First-principles data

MgSb4Se7 in C2/m by r2SCAN+rVV10 → avg. Bader charge (Mg) 1.67 e, avg. Bader charge (Sb) 1.04 e, avg. Bader charge (Se) -0.83 e
TlGeBrF6 in P1 by r²SCAN → avg. Bader charge (Tl) 1.63 e, avg. Bader charge (Ge) 2.78 e, avg. Bader charge (Br) -0.12 e, avg. Bader charge (F) -0.72 e
W3IrB3 in Cmcm by r²SCAN → avg. Bader charge (W) 0.94 e, avg. Bader charge (Ir) -1.00 e, avg. Bader charge (B) -0.61 e
C10H14CrN2NaO8 in C2/c by r2SCAN+rVV10 → avg. Bader charge (Na) 0.91 e, avg. Bader charge (Cr) 1.83 e, avg. Bader charge (C) 0.84 e, avg. Bader charge (O) -1.26 e, avg. Bader charge (N) -1.11 e, avg. Bader charge (H) 0.08 e
CePd2Sn2 in P21/m by r²SCAN → avg. Bader charge (Ce) 1.58 e, avg. Bader charge (Pd) -0.93 e, avg. Bader charge (Sn) 0.14 e
Ca2LaSnO in P4/mmm by r²SCAN → avg. Bader charge (Ca) 1.30 e, avg. Bader charge (La) 1.28 e, avg. Bader charge (Sn) -2.35 e, avg. Bader charge (O) -1.53 e
Co3Ni in Pmmn by r²SCAN → avg. Bader charge (Co) 0.07 e, avg. Bader charge (Ni) -0.20 e
KTl2CrCl6 in P21/c by r2SCAN+U+rVV10 → avg. Bader charge (K) 0.85 e, avg. Bader charge (Tl) 0.77 e, avg. Bader charge (Cr) 1.68 e, avg. Bader charge (Cl) -0.68 e
fergusonite-type EuTaO4 by r²SCAN → avg. Bader charge (Eu) 2.18 e, avg. Bader charge (Ta) 2.94 e, avg. Bader charge (O) -1.28 e
Sr2SnTe3 in Immm by r2SCAN+rVV10 → avg. Bader charge (Sr) 1.47 e, avg. Bader charge (Sn) 0.77 e, avg. Bader charge (Te) -1.24 e
Sc2Zn3Ga4 in Cmce by r²SCAN → avg. Bader charge (Sc) 1.46 e, avg. Bader charge (Zn) -0.27 e, avg. Bader charge (Ga) -0.53 e
Ba2VF6 in P21/c by r2SCAN+U → avg. Bader charge (Ba) 1.72 e, avg. Bader charge (V) 1.58 e, avg. Bader charge (F) -0.84 e
Nb2CTeSe in P3m1 by r2SCAN+rVV10 → avg. Bader charge (Nb) 1.56 e, avg. Bader charge (C) -1.89 e, avg. Bader charge (Te) -0.47 e, avg. Bader charge (Se) -0.77 e
LaCuGa11 in C2/m by r²SCAN → avg. Bader charge (La) 1.47 e, avg. Bader charge (Cu) -0.23 e, avg. Bader charge (Ga) -0.11 e
Y8RhPt5 in I-4 by r²SCAN → avg. Bader charge (Y) 1.66 e, avg. Bader charge (Rh) -2.20 e, avg. Bader charge (Pt) -2.22 e
Ac2Ni2In in Cmmm by r²SCAN → avg. Bader charge (Ac) 1.42 e, avg. Bader charge (Ni) -0.95 e, avg. Bader charge (In) -0.93 e
KTl2TbBr6 in R3 by r2SCAN+rVV10 → avg. Bader charge (K) 0.84 e, avg. Bader charge (Tl) 0.71 e, avg. Bader charge (Tb) 2.03 e, avg. Bader charge (Br) -0.72 e
Y3Cu2Zn in P-3m1 by r²SCAN → avg. Bader charge (Y) 1.50 e, avg. Bader charge (Cu) -1.53 e, avg. Bader charge (Zn) -1.43 e
SrBe2(PO4)2 in P21/c by r²SCAN → avg. Bader charge (Sr) 1.71 e, avg. Bader charge (Be) 1.77 e, avg. Bader charge (P) 3.90 e, avg. Bader charge (O) -1.63 e
Ni3Rh7 in P-1 by r²SCAN → avg. Bader charge (Ni) 0.21 e, avg. Bader charge (Rh) -0.09 e
PdCuAu2 in P4/mmm by r²SCAN → avg. Bader charge (Pd) 0.05 e, avg. Bader charge (Cu) 0.40 e, avg. Bader charge (Au) -0.23 e
Cs3PuF7 in Cm by r2SCAN+U → avg. Bader charge (Cs) 0.92 e, avg. Bader charge (Pu) 2.76 e, avg. Bader charge (F) -0.79 e
MgPd5Au6 in Immm by r²SCAN → avg. Bader charge (Mg) 1.65 e, avg. Bader charge (Pd) -0.03 e, avg. Bader charge (Au) -0.25 e
Ca3MgAl3Ge2 in P-62m by r²SCAN → avg. Bader charge (Ca) 1.32 e, avg. Bader charge (Mg) 1.30 e, avg. Bader charge (Al) -0.42 e, avg. Bader charge (Ge) -2.00 e
Co4NiIr4 in I4/mmm by r²SCAN → avg. Bader charge (Co) 0.33 e, avg. Bader charge (Ni) 0.18 e, avg. Bader charge (Ir) -0.38 e
Rb2NaZnF6 in Fm-3m by r²SCAN → avg. Bader charge (Rb) 0.91 e, avg. Bader charge (Na) 0.90 e, avg. Bader charge (Zn) 1.70 e, avg. Bader charge (F) -0.74 e
KHgRhCl6 in P-31c by r2SCAN+rVV10 → avg. Bader charge (K) 0.87 e, avg. Bader charge (Hg) 0.94 e, avg. Bader charge (Rh) 1.05 e, avg. Bader charge (Cl) -0.48 e
Na2NpPuS4 in P2/m by r²SCAN → avg. Bader charge (Na) 0.87 e, avg. Bader charge (Np) 1.88 e, avg. Bader charge (Pu) 1.80 e, avg. Bader charge (S) -1.35 e
Ba2V5O8(PO4)4 in Cm by r2SCAN+U → avg. Bader charge (Ba) 1.72 e, avg. Bader charge (V) 2.30 e, avg. Bader charge (P) 3.89 e, avg. Bader charge (O) -1.27 e
NaBeInBr4 in P21/m by r2SCAN+rVV10 → avg. Bader charge (Na) 0.89 e, avg. Bader charge (Be) 1.68 e, avg. Bader charge (In) 0.78 e, avg. Bader charge (Br) -0.84 e
AsTeSe2 in P1 by r2SCAN+rVV10 → avg. Bader charge (As) 0.54 e, avg. Bader charge (Te) 0.20 e, avg. Bader charge (Se) -0.37 e
Y2Ni2Au in Cmmm by r²SCAN → avg. Bader charge (Y) 1.66 e, avg. Bader charge (Ni) -0.94 e, avg. Bader charge (Au) -1.46 e